Simulation summary

According to r²SCAN, Pt3Al5Si (space group C2/c, No. 15) (remark: metallic, and in good metals electrons carry most of the heat) has a Pugh's ratio B/G of 3.47, a v_l of 5.03 km s⁻¹, a transverse sound velocity of 2.29 km s⁻¹, an average sound velocity of 2.59 km s⁻¹, a T_D of 300 K and a κ_L,min of 0.81 W/(m K).
According to r²SCAN, Y5Ni3 (space group P6_3/mcm, No. 193) has a reflectivity for light of wavelength 450 nm of 57 %, a reflectivity for light of wavelength 550 nm of 53 %, a reflectivity for light of wavelength 633 nm of 55 % and a reflectivity for light of wavelength 650 nm of 54 %.
At the r²SCAN level, CaYAu2 (space group P4/mmm) shows an Y 4d electron count per atom (filled states) of 2.3, a barycentre of the filled part of the Y 4d band referenced to the Fermi energy of -2.69 eV, an Au 5d electron count per atom (filled states) of 9.7 and a barycentre of the filled part of the Au 5d band referenced to the Fermi energy of -4.89 eV.
According to r2SCAN shifted to the HSE06 gap, half-Heusler LiGaSi has a coefficient of direct absorption for 589 nm light of 0.00 per μm and an ideal solar cell efficiency for a 0.5 μm thick absorber with direct absorption only of 2.6 %.